First-principles data

CrNi5 [P-62m], (10-10) surface, 7.4 Å film
functional: SevenNet-l3i5 (machine-learned potential)
surface energy: 2.76 J/m²

LaY2Ag3 [P4/mmm]
functional: DFT (r2SCAN)
lattice constant a: 3.661 Å
lattice constant c: 11.20 Å
density: 7.084 g/cm³
mean distance to the nearest neighbour: 3.145 Å
mean distance from Ag to its 13 nearest neighbours: 3.357 Å

CsAgBr3 [I4/mmm]
functional: hybrid DFT (HSE06)
calculated band gap: 0.00 eV

YFeC [P4_2/mmc], Lu on the Y site, on 1 of 8 sublattice sites
functional: TM
density of states within about 0.4 eV of the Fermi level: 0.783 states/eV per atom
spin polarisation near the Fermi level: -23.99 %
net spin moment of the cell: 7.801 μB
largest spin moment on one atom: 1.211 μB

Y3PTe2, (10-10) film, about 11 Å thick (on the ordered crystal's own axes), with S for the outermost Te
functional: HISS
calculated band gap: 0.00 eV

Ti2Ru [I4/mmm]
functional: BEEF-vdW
calculated band gap: 0.00 eV

Mo2Ru3Ni [P3m1], (11-20) facet, 6.8 Å slab
functional: DFT (r2SCAN)
work function: 4.22 eV

CaInClBr2 [Cmcm]
functional: DFT (LDA)
remark: doubtful
electron effective mass: 0.51 electron masses

Ta2WVS8 [P3m1], neutral vacancy on the S sublattice (site 1 of 8), 36-atom cell, μ_i = μ_i(pure element)
functional: HSE06+D3(BJ)
remark: doubtful: it includes the strain energy of another functional's geometry
formation energy: 3.24 eV

Ca3Cu2Mn2As4 [P-3m1], neutral vacancy on the Cu sublattice, 33-atom cell, μ_i = μ_i(pure element)
functional: DFT (PBEsol)
formation energy: 0.31 eV

La8Ge3Se5 [R-3m], neutral vacancy on the Se sublattice (site 2 of 3), 32-atom cell, μ_i = μ_i(pure element)
functional: DFT (LDA)
remark: doubtful: it includes the strain energy of another functional's geometry
formation energy: 5.10 eV

layered perovskite Sr2VO4
functional: PBEsol+DMFT
largest lasting moment of a d shell in the paramagnet: 0.671 μB
largest instantaneous moment of a d shell: 1.575 μB
mass enhancement of the quasiparticles: 2.096